Simulation summary

When Ta substituting for Nb in D022 NbPd3 [I4/mmm] (1 in 9) is calculated with PBEsol, the ΔE_sub is -0.21 eV.

We ran r2SCAN+SOC on substitutional Cu on the Mg site in MgHfAl₂ [P4/mmm] (substituted fraction x = 1/8) and found that its ΔE_sub is -0.34 eV.

When substitutional In on the Al site in Ag₅Al₂ [P-1] (substituted fraction x = 1/8) is calculated with HSE06, the ΔE_sub is 0.09 eV.

When substitutional Sb on the Se site (3-fold site) in Se₂Cl [C2/m] (substituted fraction x = 1/24) is calculated with rVV10, the ΔE_sub is -0.63 eV.